| crystal | symmetry | case | functional | remark | result |
|---|---|---|---|---|---|
| Ag₃ScGa₂Se₆ | I4̄ | - | PET-MAD-S 1.6 (machine-learned potential) | - | elastic modulus C44 15.33 GPa; νH 0.388; longitudinal sound velocity vl (polycrystalline) 3.619 km/s; transverse elastic wave velocity in the polycrystal 1.549 km/s; Debye temperature ΘD from the average sound velocity 176.5 K |
| Hf₃VCo₄ | P4/mmm | - | LDA | doubtful | elastic modulus C44 44.80 GPa; νH 0.411; longitudinal sound velocity vl (polycrystalline) 4.524 km/s; transverse elastic wave velocity in the polycrystal 1.762 km/s; Debye temperature ΘD from the average sound velocity 248.6 K |
| Cr₅Ir | P4/mmm | - | PET-OMat-S (machine-learned potential) | - | elastic modulus C44 101.9 GPa; νH 0.294; longitudinal sound velocity vl (polycrystalline) 5.815 km/s; transverse elastic wave velocity in the polycrystal 3.143 km/s; Debye temperature ΘD from the average sound velocity 454.7 K |
| Mg₄Sb₂N | I4/mmm | in the unit cell of Mg₄Bi₂N | PET-OMat-S (machine-learned potential) | - | elastic modulus C44 28.43 GPa; νH 0.287; longitudinal sound velocity vl (polycrystalline) 4.509 km/s; transverse elastic wave velocity in the polycrystal 2.466 km/s; Debye temperature ΘD from the average sound velocity 296.8 K |
| CuHfNS | R-3m | - | PET-OMat-S (machine-learned potential) | - | elastic modulus C44 62.49 GPa; νH 0.337; longitudinal sound velocity vl (polycrystalline) 4.963 km/s; transverse elastic wave velocity in the polycrystal 2.458 km/s; Debye temperature ΘD from the average sound velocity 339.8 K |
| Co₂CuAl | P4/mmm | - | EAM (force field) | - | elastic modulus C44 57.19 GPa; νH 0.322; longitudinal sound velocity vl (polycrystalline) 4.434 km/s; transverse elastic wave velocity in the polycrystal 2.274 km/s; Debye temperature ΘD from the average sound velocity 326.0 K |
| Al13C2 | R-3m | - | PET-MAD-S 1.6 (machine-learned potential) | - | elastic modulus C44 27.07 GPa; νH 0.313; longitudinal sound velocity vl (polycrystalline) 7.367 km/s; transverse elastic wave velocity in the polycrystal 3.842 km/s; Debye temperature ΘD from the average sound velocity 465.4 K |
| Zr₄CrN₅ | R3̄m | - | MACE-MPA-0 (machine-learned potential) | - | elastic modulus C44 128.1 GPa; νH 0.281; longitudinal sound velocity vl (polycrystalline) 7.405 km/s; transverse elastic wave velocity in the polycrystal 4.089 km/s; Debye temperature ΘD from the average sound velocity 601.3 K |
| BiGaSeO₆ | P312 | - | PET-OMAD-S+D3(BJ) (machine-learned potential) | - | elastic modulus C44 76.71 GPa; νH 0.304; longitudinal sound velocity vl (polycrystalline) 5.888 km/s; transverse elastic wave velocity in the polycrystal 3.122 km/s; Debye temperature ΘD from the average sound velocity 456.0 K |
| Hf₃ZrFe₄ | P4/mmm | - | PET-OMat-S (machine-learned potential) | - | elastic modulus C44 61.48 GPa; νH 0.294; longitudinal sound velocity vl (polycrystalline) 4.872 km/s; transverse elastic wave velocity in the polycrystal 2.633 km/s; Debye temperature ΘD from the average sound velocity 350.9 K |
| Sr3Ag2Zn2Sb4 | P-3m1 | - | PET-OMAD-S (machine-learned potential) | - | elastic modulus C44 19.81 GPa; νH 0.275; longitudinal sound velocity vl (polycrystalline) 3.595 km/s; transverse elastic wave velocity in the polycrystal 2.004 km/s; Debye temperature ΘD from the average sound velocity 221.1 K |
| LaYNi₄Ga₂ | P6̄m2 | - | SevenNet-0 (machine-learned potential) | - | elastic modulus C44 20.06 GPa; νH 0.345; longitudinal sound velocity vl (polycrystalline) 3.868 km/s; transverse elastic wave velocity in the polycrystal 1.880 km/s; Debye temperature ΘD from the average sound velocity 242.6 K |
| YBr₃ | P6₃/m | - | r2SCAN | doubtful: it relaxed to a cell whose proportions differ from the given one's by over 8% | elastic modulus C44 12.07 GPa |
| Ti₃S | P6₃22 | - | PBEsol | - | elastic modulus C44 25.32 GPa; νH 0.379; longitudinal sound velocity vl (polycrystalline) 6.285 km/s; transverse elastic wave velocity in the polycrystal 2.772 km/s; Debye temperature ΘD from the average sound velocity 365.5 K |
| Au2InGaTe4 | I-42m | - | r2SCAN | - | elastic modulus C44 24.12 GPa; νH 0.350; longitudinal sound velocity vl (polycrystalline) 3.208 km/s; transverse elastic wave velocity in the polycrystal 1.541 km/s; Debye temperature ΘD from the average sound velocity 163.1 K |
| ZrFeRhGa | F4̄3m | - | PBEsol | - | elastic modulus C44 94.83 GPa; νH 0.302; longitudinal sound velocity vl (polycrystalline) 5.890 km/s; transverse elastic wave velocity in the polycrystal 3.135 km/s; Debye temperature ΘD from the average sound velocity 428.9 K |
| In₆MoO₁₂ | R3̄ | - | PET-OMat-S (machine-learned potential) | - | elastic modulus C44 68.69 GPa; νH 0.321; longitudinal sound velocity vl (polycrystalline) 5.811 km/s; transverse elastic wave velocity in the polycrystal 2.982 km/s; Debye temperature ΘD from the average sound velocity 425.4 K |
| AgLi₂PSe₄ | I4̄2m | - | PET-MAD-S 1.6+D3(BJ) (machine-learned potential) | - | elastic modulus C44 14.78 GPa; νH 0.344; longitudinal sound velocity vl (polycrystalline) 3.596 km/s; transverse elastic wave velocity in the polycrystal 1.756 km/s; Debye temperature ΘD from the average sound velocity 207.9 K |
| Zn₂CrAl₃O₈ | R3̄m | - | PET-OMat-S (machine-learned potential) | - | elastic modulus C44 85.27 GPa; νH 0.274; longitudinal sound velocity vl (polycrystalline) 8.256 km/s; transverse elastic wave velocity in the polycrystal 4.607 km/s; Debye temperature ΘD from the average sound velocity 707.8 K |
| BaScGeF | P4/nmm | - | PET-MAD-S 1.6 (machine-learned potential) | - | elastic modulus C44 19.70 GPa; νH 0.288; longitudinal sound velocity vl (polycrystalline) 4.165 km/s; transverse elastic wave velocity in the polycrystal 2.274 km/s; Debye temperature ΘD from the average sound velocity 256.1 K |
| TiBi2FeO6 | R-3 | - | PET-OMat-S (machine-learned potential) | - | elastic modulus C44 47.04 GPa; νH 0.316; longitudinal sound velocity vl (polycrystalline) 4.447 km/s; transverse elastic wave velocity in the polycrystal 2.306 km/s; Debye temperature ΘD from the average sound velocity 326.5 K |
| CaCoGe | P4/nmm | under 6 GPa | PET-OMAD-S (machine-learned potential) | - | elastic modulus C44 38.62 GPa; νH 0.288; longitudinal sound velocity vl (polycrystalline) 5.294 km/s; transverse elastic wave velocity in the polycrystal 2.890 km/s; Debye temperature ΘD from the average sound velocity 374.1 K |
| CoPd4Ni2Fe | P4mm | - | MACE-MPA-0 (machine-learned potential) | - | elastic modulus C44 110.9 GPa; νH 0.308; longitudinal sound velocity vl (polycrystalline) 5.260 km/s; transverse elastic wave velocity in the polycrystal 2.769 km/s; Debye temperature ΘD from the average sound velocity 387.3 K |
| Fe2AgAl3 | P4/mmm | - | MACE-MPA-0 (machine-learned potential) | - | elastic modulus C44 79.27 GPa; νH 0.297; longitudinal sound velocity vl (polycrystalline) 5.839 km/s; transverse elastic wave velocity in the polycrystal 3.135 km/s; Debye temperature ΘD from the average sound velocity 442.4 K |